First-principles data

Formula & Symmetry & System & Theory & Remark & Result \\
\hline
Bi$_2$SbGaTe$_6$ & Pm & freestanding sheet, 1-layer & DFT-PBEsol & - & E$_{vac}$ − E$_{VBM}$ 5.06 eV \\
KAgSe & P4/nmm & gold-on-silver substitution, site fraction 1/8 & DFT-HSE06 & - & substitution energy E$_{sub}$ 0.47 eV \\
GaAlSe$_3$ & - & neutral aluminum on the gallium site in a sheet, supercell of 30 atoms & DFT-r2SCAN & doubtful & E$_{vac}$ − E$_{CBM}$ 4.40 eV \\
SiSn & Imm2 & neutral tin monovacancy (site 3 of 5), 30-atom cell, Sn-rich growth conditions & DFT-HSE06 & doubtful: it includes the strain energy of another functional's geometry & E$_{form}$ 2.69 eV \\